Computed values

compound, symmetry, case, theory, cell parameter a [Å], c-axis length [Å], average distance from the impurity site to the 11 nearest atoms [Å], change in average atomic volume [%]
hexagonal NiPdSi, P-62m, "Pt-for-Pd substitution (Pt_Pd), 16.7% Pt doping", DFT (LDA), 6.032, 3.431, 2.616, 0.282